Computed values

[RPBE] Mo at the Cu(111)/N-terminated wurtzite AlN(000-1) coincidence interface, one solute atom per 0.72 nm², matched at 13:9 surface cells, rotated by 13.9°, AlN strained by -2.2% and -2.2% (remark: not checked against measurements; an idealized interface, with no sites tried inside the AlN; the cell's two interfaces act on each other across the thin layer): segregation energy at the preferred site with respect to the substitutional position in bulk Cu (negative = exothermic) = -0.52 eV
[rev-vdW-DF2] clean GaN(10-10) surface, ordered monolayer of the thiol C12H23F3S (R-SH → RS* + H*, R = 12,12,12-trifluorododecyl, H* on a surface anion), 3.04 molecules per nm², 1 per cell (remark: this kind of calculation missed its lab check; such tilts were far too large): chain tilt θ_t away from the perpendicular to the surface = 58 deg
[transition-state theory on r2SCAN+rVV10] Si₄O₅N₂ in the amorphous state, reaction Si-O + H2 → Si-H + H-O of one molecule with one Si-O bond, at one 1.65 Å bond picked as typical, with the attacked Si bonded to 2 O and 2 N, and the leaving O to 2 Si at an angle of 139° to the bond (remark: not checked against measurements; a learned potential made the glass; the highest of 2 saddles; no tunnelling or back reaction): common logarithm of the preexponential factor A in s⁻¹ (T = 25 °C, zero-point contribution included) = 12.1, common logarithm of the rate constant in s⁻¹ at T = 400 °C, given a molecule neighboring the bond = -6.9, log₁₀ of the pseudo-first-order rate constant per bond in s⁻¹, in equilibrium with gas at 1 bar and 400 °C = -14.0, common logarithm of the preexponential factor A in s⁻¹ (T = 400 °C, zero-point contribution included) = 12.1, common logarithm of the rate constant in s⁻¹ at T = 900 °C, given a molecule neighboring the bond = 1.0, log₁₀ of the pseudo-first-order rate constant per bond in s⁻¹, in equilibrium with gas at 1 bar and 900 °C = -5.3
[r2SCAN+rVV10] InGaZnO₄ in the amorphous state, reaction Ga-O + NH3 → Ga-NH2 + H-O of one molecule with one Ga-O bond, at one 2 Å bond picked for a low transition state, with the attacked Ga bonded to 5 O, and the leaving O to 2 Ga and 2 In at angles of 93°, 100° and 121° to the bond, before the molecule comes (remark: a learned potential made the glass): QTAIM charge of the attacked Ga center = 1.94 e, partial charge (Bader) on the leaving O = -1.31 e
[HSE06-D3(BJ)//r2SCAN+rVV10 with a ωB97M-V cluster correction] α-quartz SiO2(0001) with 9.7 F per nm², etch step (*O)SiF3 + ClF3(g) → *OClF2 + SiF4(g) (ClF3 breaking the last Si-O back bond; once the site has reacted with 1 HF), 1.44 nm² cell (remark: not checked against measurements; a better way to the gas may need less): desorption energy of the gas-phase product = 0.21 eV
[r2SCAN on HSE06 geometries] zincite (ZnO), complex formed by a S-for-O substitution and an Ag-for-Zn substitution, charge 0, spin 1/2, about C3v symmetry, nucleus: O with 4 Zn at 2.01 to 2.02 Å, 2.67 Å from the atom with the most spin (remark: in a test radical the isotropic part was over 25% off the all-electron value): ¹⁷O isotropic hyperfine coupling constant = -25.3 MHz, ¹⁷O dipolar hyperfine coupling T (A∥ = a_iso + 2T) = -4.77 MHz
[HSE06] nitrogen dangling bond (two silicon neighbors) with added hydrogen close to the interface between Si₃N₄ and (001) silicon, 0.1 Å into the amorphous Si3N4 from interface 2 (remark: one site in one model; shallow levels aren't counted; a lower structure may be missing): stable defect charge state q from VBM to CBM of Si = 0.00 e
[r2SCAN+rVV10] substrate-free Hf₀.₅Zr₀.₅O₂ film 6 cation layers thick, cut parallel to the (010) plane of the monoclinic P21/c crystal, Hf and Zr in alternate planes, with 2 × (O replaced by 2 F) on each face per 27 Å² cell (remark: not checked against measurements): avg. cation Bader charge, cation layer no. 1 from higher-vacuum-level surface = 2.75 e, avg. cation Bader charge, cation layer no. 2 from higher-vacuum-level surface = 2.66 e, avg. cation Bader charge, cation layer no. 3 from higher-vacuum-level surface = 2.66 e, avg. cation Bader charge, cation layer no. 4 from higher-vacuum-level surface = 2.66 e, avg. cation Bader charge, cation layer no. 5 from higher-vacuum-level surface = 2.67 e, avg. cation Bader charge, cation layer no. 6 from higher-vacuum-level surface = 2.77 e
[LC-ωPBE-D3(BJ)/SMD//B3LYP-D4] the aqueous cleavage of the Si-F bond of Si(OH)3-F by OH⁻, 1 further explicit water, etchant at 1 mol/L, associative path (remark: this method missed its lab check; with so few waters the separated reactants lie too high, so the etchant seems too reactive): free energy of the pre-reaction complex with respect to the isolated reactants at 25 °C = -36.5 kJ mol⁻¹, ΔG_TS1 referenced to the separate reactants (Si–O bond making and H transfer, T = 25 °C) = 11.0 kJ mol⁻¹, ΔG of the adduct intermediate with respect to the separate reactants at 25 °C = -47.3 kJ mol⁻¹, ΔG of TS2 vs. separated reactants (Si–F cleavage, 25 °C) = -35.6 kJ mol⁻¹, Gibbs free energy change from the separated reactants to the product complex at 25 °C = -54.9 kJ mol⁻¹
[PBEsol on r2SCAN geometries] Ta₂C (space group P-3m1), dissolved Ga, rich limits set by the pure elements or spontaneous vacancies, ignoring other compounds (remark: the same calculation in r2SCAN missed its lab check): equilibrium activation energy for diffusion by the Ta vacancy mechanism, relative to its most stable site (Ta-rich limit) = 8.53 eV, C-rich equilibrium activation enthalpy of diffusion via V_Ta, with its most stable site as the zero of energy = 7.53 eV
[rev-vdW-DF2] clean iridium (111) surface, ordered monolayer of the alcohol C10H5F17O (R-OH → RO* + ½ H2, R = 1H,1H,2H,2H-perfluorodecyl), 2.62 molecules per nm², 1 per cell (remark: this kind of calculation missed its lab check): z_max(molecules) − z_max(uncoated surface), excluding H atoms = 11.5 Å
[PBEsol on HSE06 geometries] o-HfO₂ (space group Pca2₁), Y-for-Hf substitution, charge 0, spin 1/2, about C1 symmetry, nucleus: Hf with 7 O at 2.09 to 2.21 Å, 2.13 Å from the atom with the most spin (remark: a lower, rearranged state exists; the defect's images may have set the spin's place; the electron may be partly the host's own): Voronoi spin population of the atom = -0.006 electrons
[PBEsol ΔSCF on r2SCAN+rVV10 geometries] bare β-Si3N4(0001), surface Si atom (bonded to 3 N, and to N of the adsorbate; 0.3 Å below the adsorbate-free surface's top heavy atom) beside intact adsorbed N2H4, coverage 0.67 per nm² (remark: its lab check passed, but had no case like this; the surface is metastable, as it has a lower form): Si 2p3/2 binding energy (referenced to the vacuum level of the adsorbate-free surface, calibrated to one measured line) = 106.74 eV, Si 2p3/2 core-level shift with respect to the substrate line = 0.02 eV
[r²SCAN] Cd-doped layered hexagonal ZnO (25% of cation sites, layers held flat), clamped to the wurtzite phase's (0001) plane at 0% biaxial strain, one quasi-random Zn36Cd12O48 cell (remark: not checked against measurements): lattice constant a = 3.330 Å, cell parameter c = 4.995 Å
[r²SCAN] MoSi₂ (space group I4/mmm), La-for-Si substitution: Bader charge on La = 0.86 e, local magnetic moment on La = 0 Bohr magnetons, relaxation volume ΔV_rel = 18.9 Å^3, closest La-Mo contact = 2.49 Å, closest La-Si contact = 2.76 Å
[ωB97X-D3(BJ)] the gas-phase protolysis Ru(Me-amd)2(CO)2 + (CH3)3CNH2 → Ru((CH3)3CNH)(Me-amd)(CO)2 + HMe-amd, HMe-amd: N,N'-dimethylacetamidine, Me-amd: N,N'-dimethylacetamidinate: length of the newly formed H–N bond in the second product = 1.00 Å, MBO(H–N) for the new bond in the second product = 0.97
[r²SCAN] amorphous In-Ga-Zn oxide (In:Ga:Zn = 10:1:1), O atom (bonded to 3 In and 1 Zn; 2.95 Å from the defect) at an O vacancy with one H 3.3 Å away (charge -1; as H on metal; the missing O was bonded to 2 Ga and 1 Zn; the metals nearest to the vacant site are Ga at 1.6 Å, In at 2.0 Å, Ga at 2.2 Å, Zn at 3.3 Å and In at 3.7 Å) (remark: not checked against measurements; a learned potential made the glass; it may ionize in a larger cell; metals trap two of the electrons, and in HSE06 such forms are almost never as stable as charge +1; includes a lasting rearrangement of the glass; without the cell's charged background, about 0.2 eV higher per unit of positive charge; with the core hole its sign may differ): initial-state O 1s core-level shift (CLS) from the mean O binding energy in the defect-free film = 0.42 eV, change in the atom's initial-state O 1s binding energy on introducing the defect = 0.07 eV
[LAK on r2SCAN geometries] a-InGaO (In:Ga = 2:1), O atom (bonded to 1 In and 2 Ga at 1.83 to 2.16 Å), defect-free, quenched sample 7 (remark: such values missed their lab check; a learned potential made the glass): ¹⁷O quadrupole coupling C_Q (eQV_zz/h) = 2.05 MHz
[r²SCAN] Nb at the coincidence interface of Cu(111) with N-terminated TiN(111), most stable site, one solute atom per 0.66 nm², matched at 4:3 surface cells, rotated by 30°, TiN strained by -2.4% and -2.4% (remark: an idealized interface, with no sites tried inside the TiN; the two sides sheared, so it depends on the coverage): shortest Nb-N distance from the solute = 2.01 Å, shortest Nb-Cu distance from the solute = 2.57 Å, net atomic charge of the Nb solute (Bader) = 1.78 e, on-site moment of the Nb solute by Hirshfeld population analysis = 0.00 Bohr magnetons, volume of the Voronoi polyhedron around the Nb solute = 11.1 Å^3
[ωB97M-V/SMD//B3LYP-D4 with no outer waters] half-cell reaction [WOF₂(OH)₂]⁻(aq) + H₂O + H⁺(aq) + e⁻ ⇌ [WF₂(OH)₃(H₂O)]⁻(aq) in water (remark: this method missed its lab check; the method's mean absolute error on like measurements is 0.49 V): standard electrode potential vs SHE = -1.06 V
[PBEsol] H-terminated Si(100)-(2×1) (one H per dimer atom), band of the symmetric C-H stretch of CH3 bonded to O (3 modes per cell) at the reacting site after the step Si-H* + Hf(OMe)4 → Si-Hf(OMe)3* + MeOH, 1.2 nm² cell (remark: the product may have lower forms): mean harmonic wavenumber weighted by IR intensity = 2908 1/cm
[RPBE on rescaled r2SCAN geometries] Re (space group P6₃/mmc), free-standing 3.11 nm thick (10-10) film, 26 atomic layers, both faces Re-terminated and cut 0.80 Å above the next layer, 300 K, current along [0001] (remark: not checked against measurements): ballistic conductance per width G/W at -0.2 eV relative to the Fermi level = 46.4 G₀/nm, ballistic conductance per width G/W at -0.1 eV relative to the Fermi level = 45.2 G₀/nm, ballistic conductance per width G/W at +0.1 eV relative to the Fermi level = 44.8 G₀/nm, ballistic conductance per width G/W at +0.2 eV relative to the Fermi level = 43.7 G₀/nm
[HSE06] Si2CN4 (space group Aea2), Zn on C's site: minimum stable charge q_min = -2 e
[harmonic transition-state theory on RPBE//rev-vdW-DF2] reaction Al(N(CH3)2)3* → Al(N(CH3)2)2* + N(CH3)2* on Al-terminated RuAl(100) precovered with 3.1 N(CH3)2 per nm², 1.61 nm² cell (remark: the layer rearranges into a higher form than its reference, and a lower one may exist; the search may have missed a lower arrangement of the layer; may be too fast, as any rise to the separated fragments isn't counted; the reactant is unbound in this method, so this means little): log10 of the forward rate constant in s⁻¹ at 200 °C = 5.1, log10 of the forward rate constant in s⁻¹ at 300 °C = 6.5, log10 of the forward rate constant in s⁻¹ at 400 °C = 7.5
[r2SCAN ΔSCF on r2SCAN+rVV10 geometries] hydroxyl-covered anatase TiO₂(001) with a terminal OH density of 4.7 × 10¹⁴ cm⁻², Cl atom (bonded to Ti; accepting an H bond from O; one of 2 alike) of intact adsorbed TiCl4, coverage 0.78 per nm² (remark: its lab check passed, but had no case like this; the real surface's full reconstruction is left out; a bond of the surface opens): Cl 2p3/2 binding energy (referenced to the vacuum level of the adsorbate-free surface, calibrated to one measured line) = 204.28 eV
[harmonic transition-state theory on RPBE//rev-vdW-DF2] reaction Ni(CH₂CHCH₂)₂* → Ni(CH₂CHCH₂)(CH₂CCH₂)* + H* on Ni-terminated δ-Ni₂Si(100) (axes b < a < c) precovered with 6.7 CH₃ per nm², 1.05 nm² cell (remark: the layer rearranges into a higher form than its reference, and a lower one may exist; may be too fast, as any rise to the separated fragments isn't counted; the reactant is unbound in this method, so this means little): log10 of the forward rate constant in s⁻¹ at 200 °C = -6.6, log10 of the forward rate constant in s⁻¹ at 300 °C = -3.3, log10 of the forward rate constant in s⁻¹ at 400 °C = -1.0
[rev-vdW-DF2] CH3I adsorbed on Si-terminated HfSi(210) (axes b < c < a): ΔZPE of adsorption = 0.02 eV, net adsorbate charge (Bader partitioning of the electron density) = -0.04 e, work function shift on adsorption at 1 adsorbate per 1.07 nm² = -0.60 eV, upper end of the adsorbate's harmonic vibrational spectrum = 3103 1/cm
[r²SCAN] Nb interstitial in a-Ti₄₂Si₈N₅₀, relaxed from the largest voids, mean over sites (remark: this method missed its lab check; a learned potential made the glass; some hops end in hardly any well; single hops understate the barrier to diffusion): minimum single-hop barrier = 1.41 eV, solution energy at the easiest hop's saddle against bulk Nb = 1.13 eV
[ωB97M-V//r2SCAN+rVV10] hydroxylated β-Ga₂O₃(010) with 5.8 terminal and 5.8 bridging OH/nm², reaction O-SnBr3* + H2O → O-SnBr2(OH)* + HBr (co-reactant's ligand exchange; following O-H* + SnBr4 → O-SnBr3* + HBr; the grafted Sn is bonded to one O and two OH of the surface), 1.37 nm² cell (remark: not checked against measurements): adsorption energy before reaction (negative if bound) = -0.93 eV, energy change on going from the separated reactants to the separated products = 0.79 eV, reaction energy ΔE, separated reactants → separated products, at the most favorable site found = 0.44 eV
[r²SCAN] a-GaZnO (Ga:Zn = 5:1), Ga atom (bonded to 4 O; 3.69 Å from the defect) at an O vacancy (charge 0; the missing O was bonded to 3 Ga; nearest metals Ga at 1.4 Å, Ga at 1.6 Å, Ga at 2.6 Å, Ga at 3.3 Å and Ga at 3.3 Å) (remark: such values missed their lab check; a learned potential made the glass; includes a lasting rearrangement of the glass): gallium-71 quadrupolar coupling C_Q = -17.3 MHz, η_Q = 0.59
[r²SCAN] an extra Ti atom in porous organosilicate glass (SiCOH) with two methyl groups to three Si, charge +1, mean over cells (remark: the glass is a bond-switching model; an electronic state is unsure): Bader charge on the titanium (Ti) atom at the migration transition state = 1.10 e, total spin moment at the transition state (TS) of the hop = 2.3 Bohr magnetons, d_NN(Ti) at the migration transition state = 1.98 Å, elastic strain energy of the glass network at the migration transition state = 1.32 eV
[r²SCAN] additional F atom in a-Ir₄₅Ta₅₅, in one cell, at the highest saddle of the easiest endless path, with nearby atoms Ta 2.03, Ta 2.12, Ta 2.15, Ta 2.40 Å away (remark: a learned potential made the glass): magnitude of the imaginary mode of F in a rigid host, lowest of three modes = 50 1/cm, vibrational wavenumber of F in the frozen host (intermediate of three modes) = 416 1/cm, ω_max of the three F vibrational modes in the frozen-host approximation = 510 1/cm